Calculated properties

With r²SCAN+rVV10, we obtain for AgSrCl₄ (Pmmn) a formation energy of -1.71 eV per atom.

With r²SCAN, we obtain for SrHgZn2F8 (I-4) a shortest Zn–F distance of 1.92 angstrom, a shortest Hg–F distance of 2.39 angstrom and a shortest Sr–F distance of 2.45 angstrom.

Calculations on PtCoV₂H (P4/mmm) with r²SCAN yield a calculated electronic band gap of 0.00 eV.

Calculations on RhSbSe (Pca2₁) with r²SCAN yield a cell volume per atom of 20.1 A^3/atom.